Calculated properties

## Ru(0001), with a quarter layer of O in hcp hollows (2×2), recoil ejection of O from the surface, outermost O held by 3 O-Ru bonds to the surface, knocked at 50° to the outward normal with a random open azimuth, 13.49 eV recoil, single trajectory, 1.01 nm² slab cell, 0 K
r2SCAN molecular dynamics results
spin moment inside the atomic spheres of the oxygen at 6.48 fs: 0.00 μ_B
spin moment inside the atomic spheres of the oxygen at 14.29 fs: 0.69 μ_B
spin moment inside the atomic spheres of the oxygen at 25.42 fs: 1.14 μ_B
spin moment inside the atomic spheres of the oxygen at 41.81 fs: 1.38 μ_B
spin moment inside the atomic spheres of the oxygen at 60.58 fs: 1.49 μ_B

## bare bixbyite Y2O3(111), recoil ejection of O from the surface, outermost O held by 3 O-Y bonds to the surface, knocked at 25° to the outward normal with a random open azimuth, 12.43 eV recoil, single trajectory, 1.94 nm² slab cell, 0 K
r2SCAN molecular dynamics results
spin moment inside the atomic spheres of the oxygen at 52.48 fs: 1.08 μ_B
spin moment inside the atomic spheres of the oxygen at 64.73 fs: 1.13 μ_B

## bare anatase TiO2(001), recoil ejection of O from the surface, individual trajectory of oxygen recoiling perpendicularly outward from 0.01 Å below the slab's highest atom, initial kinetic energy 10.17 eV, 2 O–Ti bonds to the surface, 0 K, 1.28 nm² cell
r2SCAN molecular dynamics results
spin moment inside the atomic spheres of the oxygen at 4.93 fs: 0.00 μ_B
spin moment inside the atomic spheres of the oxygen at 10.32 fs: 0.00 μ_B
spin moment inside the atomic spheres of the oxygen at 15.59 fs: 0.00 μ_B
spin moment inside the atomic spheres of the oxygen at 23.34 fs: 0.91 μ_B
spin moment inside the atomic spheres of the oxygen at 32.7 fs: 1.08 μ_B
spin moment inside the atomic spheres of the oxygen at 43.88 fs: 1.22 μ_B

## clean Al(111) + 14.5 O/nm², recoil ejection of O from the surface, 11.43 eV primary knock-on atom O in the topmost position, 3 O–Al bonds to the slab, directed along the normal toward vacuum, 0.83 nm² cell, 0 K, one simulation
r2SCAN molecular dynamics results
spin moment inside the atomic spheres of the oxygen at 56.41 fs: 1.33 μ_B